DFT results

amorphous In0.68Ga0.32Ox; r2SCAN+rVV10 (remark: a learned potential made the glass); specific heat capacity in the harmonic approximation at 100 K 0.176 J/g·K; specific heat capacity in the harmonic approximation at 150 K 0.255 J/g·K; specific heat capacity in the harmonic approximation at 200 K 0.315 J/g·K; specific heat capacity in the harmonic approximation at 250 K 0.359 J/g·K; specific heat capacity in the harmonic approximation at 300 K 0.391 J/g·K; specific heat capacity in the harmonic approximation at 400 K 0.431 J/g·K
amorphous C-N-Si-H (23 at.% N, 17 at.% Si and 15 at.% H, balance C, ρ = 3.127 g/cm³); r2SCAN+rVV10 (remark: a learned potential made the glass; the glass is under strong stress; the alloy has partly unmixed); average BEC of C -0.07 e; average BEC of H 0.10 e; average BEC of N -2.54 e; average BEC of Si 3.48 e